Calculated properties

| Crystal | Space group | System | Theory | Result |
|---|---|---|---|---|
| B2 TiCo | - | wavelength: 633, thickness: 10 | r²SCAN, from the optical spectrum | plasma energy of the free electrons 4.73 eV |
| Nb4Tl2C3 | P-3m1 | - | r2SCAN | shear modulus 53.3 GPa; Young's modulus 144 GPa |
| Cr3Re2 | I4/mmm | - | PBE | density 13.55 g/cm³; energy above competing phases 51 meV/atom; cohesive energy 5.56 eV/atom; states at Fermi level 0.99 per eV per atom |
| 1T-tin diselenide | P-3m1 | - | optB86b-vdW | exfoliation energy 21.2 meV/Å² |